DFT results

1. Hf₃Au₂ [P4/nmm, #129]: r²SCAN B0 145 GPa
2. Li₇N₂F [P3̄m1, #164]: r²SCAN mean atomic volume 8.8 Å^3/atom